Simulation summary

Compound, Case, Theory, Remark, Result
the aqueous equilibrium [TaF(OH)4(H2O)] + HF ⇌ [TaF2(OH)3(H2O)] + H2O, -, LC-ωPBE-D3(BJ)/SMD//B3LYP-D4 with no outer waters, "not checked against measurements, and ωB97M-V/SMD's mean absolute error on binding constants is 8.1 log units", log K at 25 °C 9.3
reaction of [Si(OH)4] with C2H5NO2 in water to give [Si(C2H4NO2)(OH)3] and H2O, "ligand, in any protonation state: glycinate", LC-ωPBE-D3(BJ)/SMD//B3LYP-D4 with no outer waters, "not checked against measurements, and ωB97M-V/SMD's mean absolute error on binding constants is 8.1 log units", log K at 25 °C -4.4
Hf(C3H2O4)(OH)2(H2O)4 + C3H4O4 = Hf(C3H2O4)2(H2O)3 + 3 H2O (aqueous), "ligand, in any protonation state: malonate", r²SCAN-D4/SMD//B3LYP-D4 with 12 explicit outer waters, "not checked against measurements, and ωB97M-V/SMD's mean absolute error on binding constants is 1.8 log units", log K at 25 °C 9.7
formation of [VOF(OH)(H2O)3]⁺ from [VO2(H2O)4]⁺ and HF in aqueous solution with release of H2O, -, ωB97M-V/SMD//B3LYP-D4 with no outer waters, "not checked against measurements, and ωB97M-V/SMD's mean absolute error on binding constants is 8.1 log units", log K at 25 °C 4.7; standard Gibbs free energy of reaction at 25 °C -26.7 kJ mol⁻¹